DFT-LDA gives neutral Va_Hf (next to 8 Cu, 4 Ga and 2 Hf) in Hf₂Cu₃Ga [#69] (36-atom cell, from the pure elements) (remark: doubtful: it includes the strain energy of another functional's geometry) a formation energy of 3.2 eV. DFT-LDA gives neutral Snᵢ in Cd₂SnO₄ (dicadmium stannate) [#55] (28-atom cell, from the pure elements) (remark: doubtful: it includes the strain energy of another functional's geometry) a formation energy of 4.1 eV. DFT (r2SCAN) predicts that a neutral Au vacancy (next to 2 Au, 8 Pd and 2 Sc) in Sc2Pd5Au5 [C2/m] (36-atom cell, from the pure elements) has a formation energy of 1.6 eV. hybrid DFT (HSE06) gives neutral Va_W (6-fold site) in TaW₂MoAs₆ [#8] (30-atom cell, from the pure elements) (remark: doubtful: it includes the strain energy of another functional's geometry) a formation energy of 2.2 eV. DFT (PBEsol) gives neutral Pt_Hf in Hf₃Pt₂NiAl₃ [#157] (27-atom cell, from the pure elements) a formation energy of 1.0 eV. DFT (r2SCAN) predicts that neutral Ag_Y in Y₂AgGa₉ [#123] (24-atom cell, from the pure elements) has a formation energy of 2.8 eV. DFT (r2SCAN) predicts that neutral Va_Ni in TaCo₂Ni [#123] (32-atom cell, from the pure elements) has a formation energy of 2.6 eV. DFT (r2SCAN) predicts that neutral Ge_C in Y₃GeC [#63] (30-atom cell, from the pure elements) has a formation energy of 0.3 eV. DFT (r2SCAN) gives neutral Va_Pt (site 2 of 4) in Hf₂Pt₉Ga [#123] (24-atom cell, from the pure elements) a formation energy of 2.1 eV. DFT (PBEsol) predicts that neutral Fᵢ in ZnCN₂ (zinc carbodiimide) [#166] (32-atom cell, from the pure elements) (remark: doubtful) has a formation energy of 0.6 eV. r2SCAN+rVV10 gives neutral Cᵢ in Co₂HfCSi [#63] (30-atom cell, from the pure elements) a formation energy of 2.5 eV. hybrid DFT (HSE06) gives neutral Te_Sr (next to 2 Bi and 4 Te) in Sr₄BiTe₃ [#221] (32-atom cell, from the pure elements) (remark: doubtful: it includes the strain energy of another functional's geometry) a formation energy of 3.5 eV. DFT (r2SCAN) gives neutral Va_Ge (site 3 of 4) in ordered Si₀.₅Ge₀.₅ [#146] (48-atom cell, Si-rich) a formation energy of 3.1 eV. hybrid DFT (HSE06) predicts that neutral Va_N (next to 4 Al) in GaAl₃N₂As₂ [#6] (32-atom cell, from the pure elements) (remark: doubtful: it includes the strain energy of another functional's geometry) has a formation energy of 3.8 eV. DFT (r2SCAN) gives neutral Va_P (site 2 of 4) in In₂Al₅P₄Sb₃ [#8] (70-atom cell, from the pure elements) a formation energy of 3.8 eV. MS-B86bl predicts that a neutral H vacancy in Rb2PdH6 [Fm-3m] (36-atom cell, from the pure elements) (remark: doubtful: it includes the strain energy of another functional's geometry) has a formation energy of 0.9 eV.